Task: estimate the DFT-r2SCAN result for orthorhombic Ca<sub>2</sub>ZnSn [Amm2].
Answer: colour CIELAB (L*) 70, colour CIELAB (a*) 6, colour CIELAB (b*) 0.00 and colour CIELAB (C*) 6

Q: What does r²SCAN+rVV10 give for rhombohedral Cs<sub>3</sub>Zr<sub>7</sub>BCl<sub>20</sub> [R-3c]?
A: The bulk modulus is 23 GPa.